DFT results

Formula  Space group  Theory  Result
hexagonal Ta6FeSn2  P-62m, no. 189  DFT-r2SCAN  sizes of spin moments (with spin-orbit coupling, Fe) 0.69 μB
SrPtNpO6  P-31c  DFT-r2SCAN  sizes of spin moments (with spin-orbit coupling, Np) 0.97 μB; net spin moment (with spin-orbit coupling) 0.94 μB per formula unit
orthorhombic MnRuIr4  Pmmm, no. 47  DFT-r2SCAN  sizes of spin moments (with spin-orbit coupling, Mn) 3.39 μB
orthorhombic Hf2Cr4Ge5  Ibam, no. 72  DFT-r2SCAN  sizes of spin moments (with spin-orbit coupling, Cr) 2.79 μB